Calculated properties

| compound | symmetry | theory | volume per atom [Å³ per atom] |
|---|---|---|---|
| Ni2As | P-62m | r²SCAN | 12 |
| NbSc7B24O48 | P1, triclinic | r²SCAN | 11 |
| BiCdMn | P4/nmm, tetragonal | r²SCAN | 24 |
| LaSeS | P21/c, monoclinic | r2SCAN+rVV10 | 24 |